According to PBE0, Na2DyReO6 (P21/c) has a volume of 12.6 Å³ per atom.

According to DFT-PBEsol, Ag2RbSe2 (P4/mmm, tetragonal) has a magnetic moment of 0.00 μB per atom.

According to DFT (r2SCAN), ZrBeN2 (P3m1, trigonal) has a density of 5.00 g/cm³, an energy above competing phases of 192 meV/atom and a cohesive energy of 6.14 eV/atom.

At the hybrid DFT (HSE06) level, Dy9Nd6H4O15F11 (Cm, monoclinic) (remark: 4f levels left out) shows a calculated band gap with spin-orbit coupling of 5.39 eV.

According to DFT (r2SCAN), V_Se^× in Sr5NaGeSe5 (Pm, monoclinic) (in the selenium-rich limit) has a formation energy of 4.76 eV.

At the r2SCAN+rVV10 level, AgAlGe2Se4 (P21/c) shows a formation energy of -0.41 eV per atom.

According to DFT (r2SCAN), the (110) face of MoW7 (Im-3m, cubic) has an adsorption energy of whole H2O in r2SCAN of -0.62 eV.

At the DFT (r2SCAN) level, HfCrLiS4 (Imma, orthorhombic) shows a shear modulus of 30 GPa and a Young's modulus of 78 GPa.

According to r2SCAN+rVV10, Cd4TeS3 (R3m, rhombohedral) has a volume of 27.2 Å³ per atom.

At the DFT (r2SCAN) level, the (11-3) face of Pt5Ni4 (C2/m, monoclinic) shows a work function of 5.17 eV.

According to DFT (r2SCAN), Al4Ni3Mn (P4/mmm, tetragonal) has a density of 5.75 g/cm³, an energy above competing phases of 7 meV/atom, a cohesive energy of 4.53 eV/atom and a states at Fermi level of 0.43 per eV per atom.

At the r2SCAN+rVV10 level, the (110) surface of Li2Mg2Hg3Al2S9 (P1) shows a surface energy of 0.64 J/m².